formula, symmetry, system, functional, result, expt.
tetragonal Mg2CdZn2Te5, I-4m2, -, r²SCAN, calculated largest spacing between adjacent energy levels near the Fermi level 1.890 eV; calculated gap between the highest occupied and lowest unoccupied levels 1.890 eV, -
Zr6MoWN12, Cm, -, GGA-PBEsol, mixing enthalpy with respect to Cmc21 Zr3WN6 and Cmc21 Zr3MoN6 0.065 meV/atom, -
cubic Ni6Zn2C, Fm-3m, "(111) face, film thickness 4.2 Å", r²SCAN, vacuum work function 5.13 eV, -
monoclinic gallium(III) selenide, -, "point defect Ir_Ga (site 1 of 2), 1 of 12 replaced", HSE06, calculated largest spacing between adjacent energy levels near the Fermi level 0.943 eV; calculated gap between the highest occupied and lowest unoccupied levels 0.943 eV, "undoped Ga2Se3 (β, Cc): band gap = 2.04 eV (77 K, indirect, electroabsorption)"
orthorhombic lanthanum titanium trioxide, Pnma, -, PBEsol+DMFT, largest local d moment surviving at long times in the paramagnet 0.432 Bohr magnetons; largest instantaneous d-shell magnetic moment 1.349 Bohr magnetons, -
Nb2Au, P4/nmm, "(100) surface, 10.1 Å film", r²SCAN+rVV10, vacuum work function 3.85 eV, -
orthorhombic WSi2C3, Imm2, "(100) face, film thickness 4.6 Å", HSE06, calculated bandgap energy 0.00 eV, -
Zn2SeTe, P3m1, "neutral Te-on-Se antisite, 36-atom cell", HSE06, calculated largest spacing between adjacent energy levels near the Fermi level 1.539 eV; calculated gap between the highest occupied and lowest unoccupied levels 1.539 eV, "undoped ZnSe0.5Te0.5 (alloy, F-43m): band gap = 2.3 eV"